When Ti2W2C3 (C2/m) is calculated with DFT (r2SCAN), the partial DOS of Ti 3d states at E_F per eV and Ti atom is 0.32, the partial DOS of W 5d states at E_F per eV and W atom is 0.61 and the partial DOS of C 2p states at E_F per eV and C atom is 0.098.
We ran DFT (r2SCAN) on Ag4In5Ga2 (P-1) and found that its partial DOS of Ag 4d states at E_F per eV and Ag atom is 0.054, its partial DOS of In 5s states at E_F per eV and In atom is 0.10, its partial DOS of In 5p states at E_F per eV and In atom is 0.37, its partial DOS of Ga 4s states at E_F per eV and Ga atom is 0.091 and its partial DOS of Ga 4p states at E_F per eV and Ga atom is 0.32.
When Ru4Al3B2 (P4/mmm) is calculated with DFT (r2SCAN), the partial DOS of Ru 4d states at E_F per eV and Ru atom is 0.42, the partial DOS of Al 3p states at E_F per eV and Al atom is 0.068 and the partial DOS of B 2p states at E_F per eV and B atom is 0.11.
We ran r²SCAN+rVV10 on KGaSb (Pmmn) and found that its partial DOS of Ga 4s states at E_F per eV and Ga atom is 0.15, its partial DOS of Ga 4p states at E_F per eV and Ga atom is 0.19, its partial DOS of Sb 5s states at E_F per eV and Sb atom is 0.027 and its partial DOS of Sb 5p states at E_F per eV and Sb atom is 0.15.
We ran DFT (r2SCAN) on NiAs-type TiSb and found that its partial DOS of Ti 3d states at E_F per eV and Ti atom is 1.45, its partial DOS of Sb 5s states at E_F per eV and Sb atom is 0.001 and its partial DOS of Sb 5p states at E_F per eV and Sb atom is 0.036.
When Y4GeSb2Te (P2/m) is calculated with r²SCAN+rVV10, the partial DOS of Te 5p states at E_F per eV and Te atom is 0.036.
We ran DFT (r2SCAN) on La2Ir3GaAl4 (P-4m2) and found that its partial DOS of La 5d states at E_F per eV and La atom is 0.83, its partial DOS of La 4f states at E_F per eV and La atom is 0.10, its partial DOS of Ir 5d states at E_F per eV and Ir atom is 0.59, its partial DOS of Ga 4s states at E_F per eV and Ga atom is 0.061, its partial DOS of Ga 4p states at E_F per eV and Ga atom is 0.27 and its partial DOS of Al 3p states at E_F per eV and Al atom is 0.51.
When MgPt3B (R-3m) is calculated with DFT (r2SCAN), the partial DOS of Pt 5d states at E_F per eV and Pt atom is 0.15 and the partial DOS of B 2p states at E_F per eV and B atom is 0.18.
When Ag5AuZn6 (Immm) is calculated with DFT (r2SCAN), the partial DOS of Ag 4d states at E_F per eV and Ag atom is 0.032, the partial DOS of Au 5d states at E_F per eV and Au atom is 0.054 and the partial DOS of Zn 3d states at E_F per eV and Zn atom is 0.004.
We ran DFT (r2SCAN) on Ti6NbIr5 (Cmmm) and found that its partial DOS of Ti 3d states at E_F per eV and Ti atom is 0.52, its partial DOS of Nb 4d states at E_F per eV and Nb atom is 0.22 and its partial DOS of Ir 5d states at E_F per eV and Ir atom is 0.35.
We ran DFT (r2SCAN) on Cs3Au3Ga (C2/m) and found that its partial DOS of Au 5d states at E_F per eV and Au atom is 0.042, its partial DOS of Ga 4s states at E_F per eV and Ga atom is 0.081 and its partial DOS of Ga 4p states at E_F per eV and Ga atom is 0.98.
When CePt4In (F-43m) is calculated with DFT (r2SCAN), the partial DOS of Ce 5d states at E_F per eV and Ce atom is 0.39, the partial DOS of Ce 4f states at E_F per eV and Ce atom is 2.02, the partial DOS of Pt 5d states at E_F per eV and Pt atom is 0.29, the partial DOS of In 5s states at E_F per eV and In atom is 0.014 and the partial DOS of In 5p states at E_F per eV and In atom is 0.78.
When MoMn4Ir (F-43m) is calculated with DFT (r2SCAN), the partial DOS of Mo 4d states at E_F per eV and Mo atom is 0.77, the partial DOS of Mn 3d states at E_F per eV and Mn atom is 0.69 and the partial DOS of Ir 5d states at E_F per eV and Ir atom is 0.61.
When Sc6Bi2Sb3Te (C2/m) is calculated with r²SCAN+rVV10, the partial DOS of Te 5p states at E_F per eV and Te atom is 0.051.
We ran r²SCAN+rVV10 on β-Sb2Te3 and found that its partial DOS of Sb 5s states at E_F per eV and Sb atom is 0.028, its partial DOS of Sb 5p states at E_F per eV and Sb atom is 0.29, its partial DOS of Te 5s states at E_F per eV and Te atom is 0.022 and its partial DOS of Te 5p states at E_F per eV and Te atom is 0.21.
When VRh3Zn2 (P4/mmm) is calculated with DFT (r2SCAN), the partial DOS of V 3d states at E_F per eV and V atom is 0.91, the partial DOS of Rh 4d states at E_F per eV and Rh atom is 0.41 and the partial DOS of Zn 3d states at E_F per eV and Zn atom is 0.011.